Computed values

Compound & Symmetry & Theory & Result \\
\hline
Ba(BF4)(PF6) & P-62m & r2SCAN+SOC & energy separation of the spin-split valence bands 0.00 meV; CB spin splitting 0.00 meV \\
Li2PbI4 & C2/m & r2SCAN+SOC & energy separation of the spin-split valence bands 0.00 meV; spin-splitting parameter α of the valence band 0.00 eV Å; CB spin splitting 0.00 meV; SOC-induced spin-splitting parameter α (conduction band) 0.00 eV Å \\
Bi2 Mg1 Te4 & R$\bar{3}$m & r2SCAN+SOC & energy separation of the spin-split valence bands 0.00 meV; spin-splitting parameter α of the valence band 0.00 eV Å; CB spin splitting 0.00 meV; SOC-induced spin-splitting parameter α (conduction band) 0.00 eV Å \\
F1 Se2 & P1 & r2SCAN+SOC & energy separation of the spin-split valence bands 0.00 meV; CB spin splitting 5 meV; SOC-induced spin-splitting parameter α (conduction band) 0.07 eV Å \\
metatelluric acid (H$_{2}$TeO$_{4}$) & P2$_{1}$/c & r2SCAN+SOC & energy separation of the spin-split valence bands 0.00 meV; spin-splitting parameter α of the valence band 0.00 eV Å; CB spin splitting 0.00 meV; SOC-induced spin-splitting parameter α (conduction band) 0.00 eV Å \\
C4H12N12Na2O6 & C2/m & r2SCAN+SOC & energy separation of the spin-split valence bands 0.00 meV; spin-splitting parameter α of the valence band 0.00 eV Å; CB spin splitting 0.00 meV; SOC-induced spin-splitting parameter α (conduction band) 0.00 eV Å \\
palladium iodate (Pd(IO$_{3}$)$_{2}$) & Pbca & r2SCAN+SOC & energy separation of the spin-split valence bands 0.00 meV; spin-splitting parameter α of the valence band 0.00 eV Å; CB spin splitting 0.00 meV; SOC-induced spin-splitting parameter α (conduction band) 0.00 eV Å \\
Cd3 Cl12 Cs4 Pb1 & Im$\bar{3}$m & r2SCAN+SOC & energy separation of the spin-split valence bands 0.00 meV; spin-splitting parameter α of the valence band 0.00 eV Å; CB spin splitting 0.00 meV; SOC-induced spin-splitting parameter α (conduction band) 0.00 eV Å \\
Zn2GeO4 & P4122 & r2SCAN+SOC & energy separation of the spin-split valence bands 1 meV; CB spin splitting 0.00 meV \\
TlSrAsS4 & P21/m & r2SCAN+SOC & energy separation of the spin-split valence bands 0.00 meV; spin-splitting parameter α of the valence band 0.00 eV Å; CB spin splitting 0.00 meV; SOC-induced spin-splitting parameter α (conduction band) 0.00 eV Å \\
Br1 Cl4 I3 Rb8 & R$\bar{3}$m & r2SCAN+SOC & energy separation of the spin-split valence bands 0.00 meV; spin-splitting parameter α of the valence band 0.00 eV Å; CB spin splitting 0.00 meV; SOC-induced spin-splitting parameter α (conduction band) 0.00 eV Å \\
BiO2 & C2/c & r2SCAN+SOC & energy separation of the spin-split valence bands 0.00 meV; spin-splitting parameter α of the valence band 0.00 eV Å; CB spin splitting 0.00 meV; SOC-induced spin-splitting parameter α (conduction band) 0.00 eV Å \\
F7 I1 Xe1 & I4/m & r2SCAN+SOC & energy separation of the spin-split valence bands 0.00 meV; spin-splitting parameter α of the valence band 0.00 eV Å; CB spin splitting 0.00 meV; SOC-induced spin-splitting parameter α (conduction band) 0.00 eV Å \\
Cu1 Ir1 S2 & R$\bar{3}$m & r2SCAN+SOC & energy separation of the spin-split valence bands 0.00 meV; spin-splitting parameter α of the valence band 0.00 eV Å; CB spin splitting 0.00 meV; SOC-induced spin-splitting parameter α (conduction band) 0.00 eV Å \\
Rb2PbP2O7 & C2/c & r2SCAN+SOC & energy separation of the spin-split valence bands 0.00 meV; spin-splitting parameter α of the valence band 0.00 eV Å; CB spin splitting 0.00 meV; SOC-induced spin-splitting parameter α (conduction band) 0.00 eV Å \\
orthorhombic dicalcium stannide & - & r2SCAN+SOC & energy separation of the spin-split valence bands 0.00 meV; spin-splitting parameter α of the valence band 0.00 eV Å; CB spin splitting 0.00 meV; SOC-induced spin-splitting parameter α (conduction band) 0.00 eV Å \\